[hybrid DFT (HSE06)] Ag2Ga2S3O (C2): volume = 20 Å³/atom
[DFT (LDA)] Nb4W2SiGe3 (Amm2): volume = 16 Å³/atom
[DFT (LDA)] SiCo3Ge2 (P6/mmm) (remark: doubtful): density of states within about 0.4 eV of the Fermi level = 0.605 states/eV per atom
[GAM] Pt13Ag3 (Amm2): density of states within about 0.4 eV of the Fermi level = 1.248 states/eV per atom
[DFT (r2SCAN)] NbW4Mo (0 1 0) (Amm2), t_film = 9.5 Å: surface energy = 3.9 J/m2
[HSE12s] TaWS4 (R3m), bismuth-for-sulfur substitution (site 4 of 4), 1 of 16 replaced: density of states within about 0.4 eV of the Fermi level = 0.185 states/eV per atom
[DFT (PBEsol)] Si3CSn2 (0 1 0) (Cm), t_film = 5.8 Å: surface energy = 1.1 J/m2
[DFT (r2SCAN)] AgAlTe2 (I-42d): shear modulus (Hill average) = 17.79 GPa, Young's modulus (Hill average) = 47.44 GPa, elastic constant C11 = 63.62 GPa, elastic constant C12 = 38.57 GPa, elastic constant C13 = 40.52 GPa, elastic constant C33 = 60.11 GPa
[DFT (PBEsol)] CoPt5 (10-10) (P-62m), t_film = 8.2 Å: magnetic moment = 0.7 μB/atom
[optB88-vdW] Hg2Zn5Te7 (I-4m2), neutral zinc vacancy (site 1 of 3), supercell size: 28 atoms, reference: pure elements (remark: doubtful: it includes the strain energy of another functional's geometry): formation energy = 1.8 eV
[WC] Zr2Sn (1 0 1) (I4/mmm), t_film = 13.8 Å: density of states within about 0.2 eV of the Fermi level = 0.936 states/eV per atom
[HISS] ScHfRhCo (F-43m), (110) surface, 8.9 Å film: density of states within about 0.2 eV of the Fermi level = 0.394 states/eV per atom, spin polarisation near the Fermi level = 3.12 %, largest spin moment on one atom = 1.768 μB
[r²SCAN+rVV10] double perovskite Sr2FeReO6 (1 0 0) (I4/m), t_film = 8.3 Å (remark: doubtful): calculated band gap = 0.2 eV
[PET-OMat-S (machine-learned potential)] La2Ni3Ge (P-6m2) (remark: without LO-TO splitting): highest zone-center phonon = 241 cm-1
[r²SCAN+D3(BJ)-ATM] ScIn3S6 (0 1 0) (P21/m), t_film = 3.8 Å: electron affinity = 4.7 eV
[SevenNet-0 (machine-learned potential)] SrCa2Al (P4mm): volume = 37 Å³/atom